Q: What does DFT-HSE06 give for the Mg(Si)–V(O) pair in α-quartz SiO2 (No. 154) (net spin moment: 0 μB for charge 0, 1 μB for charge -1, metastable defect configuration for charge -1) (remark: one vibration describes it poorly; from an extrapolated curve; such values missed their lab check)?
A: The Huang Rhys factor (charge -1, from the geometry of charge 0) is 190.